Computed values

compound; system; method; remark; initial-state C 1s XPS shift produced by the defect at a single atomic site 3.4 Å from its center [eV]; initial-state Si 2p XPS shift produced by the defect at a single atomic site 3.5 Å from its center [eV]; initial-state O 1s XPS shift produced by the defect at a single atomic site 3.6 Å from its center [eV]; initial-state Si 2p XPS shift produced by the defect at a single atomic site 3.8 Å from its center [eV]
SiO2 on 4H-SiC(0001) and (000-1) (model 3); "O vacancy (charge 0; 1.7 Å into the amorphous SiO2 from the interface at the C face (000-1) of 4H-SiC; nearest its centre are Si at 1.4 Å, Si at 1.4 Å and O at 2.3 Å) in a stack"; PBEsol on HSE06 geometries; "atoms' shifts narrowly missed their lab check; one small model of the interface"; 0.02; 0.00; 0.01; 0.04